Calculated properties

When CSn2SiO8 (space group P3m1) is calculated with r2SCAN, the hole mass (harmonic mean over directions) is 3.743 m_e. When tetragonal O6 Sr2 Ti1 Zr1 (space group P4/mmm, No. 123) (pressurized to 5 GPa) is calculated with PBEsol (remark: doubtful), the hole mass (harmonic mean over directions) is 1.280 m_e. When monoclinic Mg1 O8 W2 Zn1 (space group P2, No. 3) (uniaxial ε_[001] = +2.4%, ε$_⊥$ = 0) is calculated with PBE, the hole mass (harmonic mean over directions) is 2.221 m_e. We ran GFN1-xTB (tight binding) on 4H-silicon carbide (space group P6$_3$mc, No. 186) (+0.8% biaxial strain parallel to (11-20)) and found that its hole mass (harmonic mean over directions) is 1.007 m_e, its energy relative to the unstrained cell is 2.029 meV/atom and its mean in-plane stress, positive in tension is 3.570 GPa. Measurements on unstrained SiC (4H, P63mc) find a hole mass of 1 m_e (300 K). We ran PBEsol on tetragonal ordered Ge$_{0.5}$Si$_{0.5}$O$_2$ (space group I-4, No. 82) (uniaxial ε_[100] = -3%, ε$_⊥$ = 0) (remark: doubtful) and found that its hole mass (harmonic mean over directions) is 6.264 m_e. When YScGaN3 (space group Cmmm) is calculated with PBEsol, the hole mass (harmonic mean over directions) is 0.355 m_e. When cubic silver tantalate (AgTaO$_3$) (space group Pm-3m, No. 221) (-3% (001) biaxial strain, out-of-plane dimension fixed) is calculated with PBEsol (remark: doubtful), the hole mass (harmonic mean over directions) is 0.823 m_e. We ran r2SCAN on beta-MgCl2 (space group P-3m1) and found that its hole mass (harmonic mean over directions) is 1.316 m_e. We ran LDA on monoclinic Cu2 In1 O4 Sc1 (space group C2/m, No. 12) (-3% biaxial strain parallel to (001)) (remark: doubtful) and found that its hole mass (harmonic mean over directions) is 2.625 m_e and its energy relative to the unstrained cell is 18.50 meV/atom. We ran PBE on β-sodium disulfide and found that its hole mass (harmonic mean over directions) is 0.944 m_e. We ran PBE on orthorhombic tantalum(V) oxide (Ta$_2$O$_5$) (space group Pmmn, No. 59) (-0.5% uniaxial deformation along [001]) and found that its hole mass (harmonic mean over directions) is 2.215 m_e, its energy relative to the unstrained cell is 0.413 meV/atom and its uniaxial stress, positive in tension is -1.741 GPa. We ran r2SCAN on trigonal Be5 Cd3 Hg3 S12 Zn1 (space group P31m, No. 157) (-4.5% biaxial strain parallel to (0001)) and found that its hole mass (harmonic mean over directions) is 0.414 m_e, its energy relative to the unstrained cell is 31.84 meV/atom and its mean in-plane stress, positive in tension is -5.903 GPa. When Mg3CdZn2S6 (space group P3m1) is calculated with MS2, the hole mass (harmonic mean over directions) is 0.672 m_e. When MgGeO2 (space group Pm) is calculated with LDA (remark: doubtful), the hole mass (harmonic mean over directions) is 3.292 m_e. When Ca3In2N4 (space group C2/c) is calculated with PBEsol, the hole mass (harmonic mean over directions) is 0.385 m_e. We ran PBE on Ba2ZrTiO6 (space group Fm-3m) (-1% uniaxial strain along [111]) (remark: doubtful) and found that its hole mass (harmonic mean over directions) is 1.254 m_e. We ran WC+SOC on a free-standing 2D crystal of I1 Te1 Y1 (lattice fixed to that of BiTeI) and found that its hole mass (harmonic mean over directions) is 0.440 m_e. When monoclinic cadmium metastannate (CdSnO$_3$) (space group C2/m, No. 12) is calculated with r2SCAN (remark: doubtful), the hole mass (harmonic mean over directions) is 2.167 m_e. When tetragonal calcium zirconium oxide (CaZrO$_3$) (space group P4mm, No. 99) (lattice fixed to that of PbZrO$_3$) is calculated with PBEsol (remark: doubtful), the hole mass (harmonic mean over directions) is 1.642 m_e. We ran PBEsol on monoclinic ordered AlAs$_{0.875}$Sb$_{0.125}$ (space group Pm, No. 6) (+2.4% uniaxial deformation along [010]) and found that its hole mass (harmonic mean over directions) is 0.298 m_e, its energy relative to the unstrained cell is 4.112 meV/atom and its uniaxial stress, positive in tension is 2.302 GPa. We ran RPBE on NaSH (space group Pbcm) (remark: doubtful) and found that its hole mass (harmonic mean over directions) is 0.994 m_e. When rhombohedral Mg6 O7 Zn1 (space group R-3m, No. 166) (-1% uniaxial deformation along [11-20]) is calculated with PBEsol, the hole mass (harmonic mean over directions) is 1.508 m_e, the energy relative to the unstrained cell is 0.857 meV/atom and the uniaxial stress, positive in tension is -2.985 GPa. We ran PBEsol on rhombohedral Al2 B2 Ga1 N5 (space group R3m, No. 160) and found that its hole mass (harmonic mean over directions) is 0.680 m_e. When a free-standing 2D crystal of As2 S2 Se1 is calculated with RPBE, the hole mass (harmonic mean over directions) is 0.899 m_e. We ran r2SCAN on K4AgAuBi2 (space group C2/m) and found that its hole mass (harmonic mean over directions) is 1.261 m_e. When monoclinic Al1 Ga1 In2 O6 (space group Cm, No. 8) (-2.4% biaxial strain parallel to (100)) is calculated with PBEsol (remark: doubtful), the hole mass (harmonic mean over directions) is 1.649 m_e. When rhombohedral nickel orthotellurate (Ni$_3$TeO$_6$) (space group R3, No. 146) (-2% biaxial strain parallel to (0001)) is calculated with PBEsol (remark: doubtful: the gap is so narrow that the bands may be inverted), the hole mass (harmonic mean over directions) is 2.510 m_e. We ran PBE+D3(BJ) on cubic Ag1 Li7 O4 (space group P-43m, No. 215) and found that its hole mass (harmonic mean over directions) is 1.837 m_e. When trigonal selenium (Se) (space group P3$_1$21, No. 152) is calculated with PBE+D3(BJ), the hole mass (harmonic mean over directions) is 0.226 m_e. Experiment gives it a hole mass of 1.4 m_e (trigonal, density-of-states). When cubic perovskite yttrium orthoaluminate is calculated with LDA, the hole mass (harmonic mean over directions) is 0.738 m_e. When SrSbSe3 (space group R-3) is calculated with PBE+D3, the hole mass (harmonic mean over directions) is 1.361 m_e. When monoclinic ordered W$_{0.5}$Mo$_{0.5}$O$_3$ (space group Pm, No. 6) (+1.2% biaxial strain parallel to (001)) is calculated with optB88-vdW (remark: doubtful), the hole mass (harmonic mean over directions) is 1.800 m_e.